DFT results

Compound  Space group  Method  Total magnetic moment per atom [μ_B/atom]
NaC6  P2/m  r²SCAN  0.00